Computed values

compound & symmetry & case & expt. & functional & result \\
\hline
V2O3 & Cmc21 & - & V2O3 (corundum, R-3c): density = 4.87 g/cm³ (given as specific gravity) & r2SCAN+U & ρ 3.10 g/cm3; energy relative to competing phases 258 meV atom⁻¹ \\
MnFeO$_3$(OH) & Pmn2$_1$ & - & - & r2SCAN+U & bulk modulus B 181 GPa \\
LuNbN$_2$ & P6$_3$/mmc & spin polarization neglected & - & r2SCAN meta-GGA & ρ 10.55 g/cm3; cohesive energy 6.83 eV atom⁻¹ \\
Sr$_2$RuTcO$_6$ & P2$_1$/c & - & - & r2SCAN meta-GGA & volume 12.2 Å3/atom \\